Computed values

crystal; space group; functional; result
orthorhombic La2Pd5Zn3; Ibam; r2SCAN; "average QTAIM atomic volume of La 21.4 Å^3; average QTAIM atomic volume of Pd 20.8 Å^3; average QTAIM atomic volume of Zn 14.3 Å^3"
tetragonal BaCu2Zn9; I41/amd; r2SCAN; "CIE 1976 lightness 87; CIELAB red-green coordinate a* -1; b* coordinate in CIELAB colour space 2; C*_ab 2"
half-Heusler CoSnV; F-43m; r2SCAN; "electron DOS effective mass 1.4 mₑ; electron effective density of states (Nc) at 300 K 4.2e+19 per cm³; energy separation between the two lowest conduction bands 0.12 eV; valence-band hole effective mass 1.6 mₑ; DOS effective mass m*_DOS (holes) 6.9 mₑ; VB effective density of states at 300 K 4.5e+20 per cm³"
Sc2HfCu4Ge4; Immm; r2SCAN; "bare conduction-electron plasma energy E_p 3.36 eV; smallest eigenvalue of the unscreened plasma frequency tensor 2.55 eV; lowest volume plasmon energy E_p 16.55 eV; solar energy absorption of an opaque layer 48 %; visible light transmittance of a 10 nm film 21 %; width of the photon-energy range with hyperbolic dispersion 0.00 eV"